Within HSE06+D3(BJ), monoclinic C18H10F2N2O4 in P21/c (at 2 GPa) is found to have a calculated smallest direct gap of 0.181 eV.

PbTeWO6 in P3 was studied in DFT-HSE06, where its calculated smallest direct gap equals 4.224 eV and its hole mass (harmonic mean over directions) equals 1.315 m_e.